compound; space group; case; functional; remark; surface energy [J/m²]
barium platinum iodide (BaPtI4); I4/mcm; (101) facet; r2SCAN meta-GGA; -; 0.18
LiGaI4; P21/c; (10-3) surface; r2SCAN+rVV10; perhaps lowered by a distortion; 0.15
lithium gallium arsenide (LiGa6As9); F-43m; (111) facet; r2SCAN meta-GGA; -; 0.53
barium beryllium silicide (Ba4Be4Si19); I-43m; (411) facet; r2SCAN meta-GGA; may be polar; 1.22
manganese technetium oxide (MnTcO3); R3c; (11-23) facet; r2SCAN+U; may be polar; 1.60
thallium tin sulfide (Tl2SnS2); P-3m1; (0001) facet; GGA-PBEsol; -; 0.11
bismuth iron oxide (Bi2Fe2O7); Ima2; (110) facet; r2SCAN meta-GGA; -; 0.68
Co3NiPt5; Cmcm; (191) surface; r2SCAN meta-GGA; -; 1.81
barium cadmium arsenide (BaCdAs2); Imm2; (150) facet; r2SCAN meta-GGA; -; 0.46
LiLu(NO3)3Cl; P1; (001) surface; r2SCAN meta-GGA; -; 0.15
cadmium nickel chromium sulfide (Cd3NiCr8S16); Cc; (11-3) facet; r2SCAN meta-GGA; may be polar; 0.84
tetragonal tungsten bronze Nb5Sr3O15(110) surface; -; -; r2SCAN meta-GGA; -; 1.10